DFT (r2SCAN) run on CdIn2SnO6 (R3, #146) finished: D_calc = 7.19 g cm⁻³, decomposition energy (negative if stable) = 22 meV atom⁻¹, atomisation energy per atom = 4.32 eV/atom
G₀W₀@r2SCAN run on rhombohedral Bi2Se3 (R-3m, #166) finished: calculated E_g (G0W0) = 0.91 eV; vs experiment: band gap = 0.3 eV (rhombohedral, single crystal)
DFT (r2SCAN) run on YMg2Cu9 (P63/mmc, #194), (0001) facet finished: electron work function = 3.56 eV
r2SCAN+rVV10 run on HoBiTe3 (R3m, #160), neutral vacant tellurium site (Va_Te) (remark: 4f moments left out) finished: M_tot(with vacancy) − M_tot(pristine) = 0.00 Bohr magnetons
DFT (r2SCAN) run on Ti8GaC4 (I4/m), interstitial Br (remark: with the framework broken) finished: interstitial bromine binding energy = -1.33 eV
HSE06 with spin-orbit coupling where it matters, averaged at 300 K, over all directions run on CdAl4Sb4S (I-4, #82) finished: average hole effective mass (HSE06) = 0.75 m0
DFT (r2SCAN) run on Ca2Zn3Ga (Cm), (001) surface (remark: on the first side of (001), C next to Ca, H to Ca and Zn) finished: energy barrier for CH4 dissociation from the molecularly adsorbed state (r²SCAN) = 1.36 eV, r2SCAN activation energy for CH4 dissociation from the gas phase = 1.196 eV, dissociative chemisorption energy of CH4 with fragments on neighbouring sites at the r²SCAN level = 0.77 eV, r2SCAN transition-state energy for CH4 dissociation = 1.20 eV
DFT (r2SCAN) run on V3B4 (Immm, #71) finished: surface energy weighted by Wulff facet area fractions = 3.22 J m-2, equilibrium crystal shape (ECS) flatness = 1.055, degree of elongation of the equilibrium particle shape = 1.07, Wulff shape sphericity Ψ = 0.91, ΔE_f (5 nm particle) = -0.653 eV/atom